{"formula": "Au4Ag3Al", "sg": "P4/mmm", "case": "neutral Ag_Au (13-fold site), 32-atom cell, from the pure elements", "xc": "MS1", "remark": "doubtful: it includes the strain energy of another functional's geometry", "E_form [eV]": 0.4}
{"formula": "PuB12", "sg": "Fm-3m", "case": "(001) surface, 7.4 Å film", "xc": "GGA-PBEsol", "net magnetic moment μ [Bohr magnetons per atom]": 0.4}
{"formula": "Mo3CoNi2Si3(100) surface", "sg": "Imm2", "case": "7.4 Å film", "xc": "r²SCAN", "mean nearest-neighbour distance [Å]": 2.292, "separation of the film's two opposite outermost atomic planes [Å]": 6.021, "separation of the closest pair of atoms [Å]": 2.204}
{"formula": "CuV2O6(110) surface", "sg": "P-1", "case": "6.4 Å film", "xc": "HSE06", "calculated bandgap energy [eV]": 3.5}
{"formula": "RuPS", "sg": "P21/c", "case": "(100) surface, 16.0 Å film", "xc": "rev-vdW-DF2", "E_vac − E_VBM [eV]": 5.5}
{"formula": "CdSnGe2O6(001) surface", "sg": "C2/c", "case": "10.5 Å film", "xc": "HSE12s", "E_vac − E_VBM [eV]": 6.2}
{"formula": "Ca2MgPd4Sb3", "sg": "P-4m2", "case": "neutral Ca_Sb (5-fold site), 30-atom cell, from the pure elements", "xc": "HSE06", "remark": "doubtful: it includes the strain energy of another functional's geometry", "E_form [eV]": 1.1}
{"formula": "TlHCl2", "sg": "P21/m", "case": "sheet, 3 layers", "xc": "r2SCAN+rVV10", "remark": "doubtful", "out-of-plane distance between the outermost atoms [Å]": 28.99, "avg. interlayer spacing [Å]": 10.17}